| Compound | Space group | Case | Theory | Remark | Result | expt. |
|---|---|---|---|---|---|---|
| cubic perovskite CsYbCl3 | - | - | SG4 | - | static k value 9.6 | - |
| TiV5 | No. 10 | - | hybrid DFT (HSE06) | - | average volume per atom 13.7 Å³/atom | - |
| InGaAl2Sb4 | No. 12 | - | optB88-vdW | doubtful: it includes the strain energy of another functional's geometry | formation energy from the elements 0.02 eV per atom | - |
| Sr5MgS6 | No. 12 | -1.2% uniaxial strain along [010] | DFT (r2SCAN) | - | average volume per atom 25.8 Å³/atom | - |
| CaPb2Br6 | No. 166 | - | r²SCAN+rVV10 | - | a-axis length 4.336 Å; lattice parameter c 56.61 Å; D_calc 5.048 g/cm^3; mean distance to the closest neighbouring atom 2.995 Å | - |
| CdAu2Ag6Zn3 | C2/m | - | PET-OMat-S (machine-learned potential) | - | average volume per atom 17.4 Å³/atom | - |
| MgBeSe2 | Cm | - | PET-OMAD-S (machine-learned potential) | - | average volume per atom 21.1 Å³/atom | - |
| Ba2SrSiCl2 | No. 71 | - | hybrid DFT (HSE06) | - | theoretical band gap 0.52 eV | - |
| CsAuAlF6 | C2 | - | hybrid DFT (HSE06) | - | average volume per atom 19.3 Å³/atom | - |
| η-Ti3N2 | - | at 15 GPa | MACE-MPA-0 (machine-learned potential) | - | lowest zone-centre optic mode frequency (negative when imaginary) 177.9 1/cm | - |
| Sr2AlNbO6 | Fm-3m | -0.8% uniaxial strain along [110] | HSE06+BSE | - | exciton binding energy (lowest direct state) 0.699 eV; index of refraction n at a wavelength of 589 nm accounting for electron-hole attraction 2.196 | - |
| Fe2Co3Ge | No. 164 | - | DFT (PBEsol) | - | DOS within ~0.2 eV of E_F 0.863 states/eV per atom; DOS spin polarization near E_F -57.11 %; modulus of rigidity (Hill average) 87.66 GPa; E_VRH 230.5 GPa; stiffness matrix element C11 355.1 GPa; stiffness matrix element C12 135.3 GPa | - |
| Ca3SnSe4 | P4/mmm | - | DFT (PBEsol) | - | average volume per atom 25.7 Å³/atom | - |
| KGeF3 | P21/m | - | SevenNet-l3i5+D3(BJ) (machine-learned potential) | - | bulk modulus B 16 GPa | - |
| LaAuOS | No. 67 | - | DFT (r2SCAN) | - | a-axis length 5.856 Å; lattice parameter b 5.868 Å; lattice parameter c 9.074 Å; D_calc 8.178 g/cm^3; mean distance to the closest neighbouring atom 2.381 Å | - |
| Cu3AsTe4 | No. 121 | -1% uniaxial strain along [100] | PET-OMat-S (machine-learned potential) | metallic, and in good metals electrons carry most of the heat; the lattice part leaves out scattering by electrons, so may be too high | mean κ_lat (T = 300 K) 4.068 W/(m K); in-plane (⊥ c) lattice thermal conductivity at room temperature 4.391 W/(m K); c-axis lattice thermal conductivity at room temperature 3.422 W/(m K); average κ_L at room temperature (isotopically pure) 4.124 W/(m K) | unstrained Cu3AsTe4 (phase not stated): thermal conductivity = 5.9 W/(m K) (300 K) |
| Mg4La2Zn3Hg | No. 38 | - | optB86b-vdW | doubtful: it includes the strain energy of another functional's geometry | formation energy from the elements -0.28 eV per atom | - |
| Cu2InGaSe4 | No. 82 | - | SevenNet-0 (machine-learned potential) | - | lowest zone-centre optic mode frequency (negative when imaginary) 49.62 1/cm | - |
| YAl2 | P6/mmm | - | hybrid DFT (HSE06) | without LO-TO splitting | highest-frequency Γ mode without LO–TO splitting 357 1/cm | - |
| CaSn2As | No. 123 | - | DFT (PBEsol) | - | formation energy from the elements -0.45 eV per atom | - |
| Ir3Ga2B | No. 25 | - | r²SCAN+SOC | doubtful: it includes the strain energy of another functional's geometry | formation energy from the elements -0.35 eV per atom | - |
| Ir2TiGa | No. 225 | - | HSEsol | - | theoretical band gap 0.00 eV | - |
| InGaAl4P2As4 | Cm | +3% biaxial strain in the (100) plane, other dimensions held | DFT (r2SCAN) | - | mean distance to the closest neighbouring atom 2.452 Å; smallest first-neighbour distance of indium 2.575 Å; maximum distance from In to its first-shell neighbors 2.667 Å | - |
| Ag7Cu | No. 225 | - | GFN1-xTB (tight binding) | without LO-TO splitting | highest-frequency Γ mode without LO–TO splitting 178 1/cm | - |
| Na3TaS4 | No. 215 | - | DFT (PBEsol) | - | modulus of rigidity (Hill average) 3.96 GPa; E_VRH 10.35 GPa; stiffness matrix element C11 22.26 GPa; stiffness matrix element C12 2.36 GPa; stiffness matrix element C44 1.89 GPa | - |
| AgMnInS3 | P1 | +1% biaxial strain in the (001) plane | SevenNet-l3i5 (machine-learned potential) | - | highest zone-center phonon frequency of the computed cell 303.7 1/cm; strain energy 1.150 meV/atom; mean in-plane stress σ_∥ (positive = tensile) 0.771 GPa | - |
| Li2PbGeTeS2Se | Cm | - | DFT (r2SCAN) | - | average volume per atom 23.8 Å³/atom | - |
| GaAlPSb | No. 25 | - | hybrid DFT (HSE06) | doubtful: it includes the strain energy of another functional's geometry | formation energy from the elements -0.37 eV per atom | - |
| In2B2N3As | No. 25 | - | BEEF-vdW | - | DOS within ~0.2 eV of E_F 0.266 states/eV per atom | - |
| Hf4Co | No. 87 | at 6 GPa | hybrid DFT (HSE06) | - | average volume per atom 18.8 Å³/atom | - |
| SnSi2 | No. 10 | - | DFT-LDA | - | average volume per atom 23.6 Å³/atom | - |
| RbAgPtF6 | No. 149 | - | PET-MAD-S 1.6+D3(BJ) (machine-learned potential) | - | formation energy from the elements -1.89 eV per atom | - |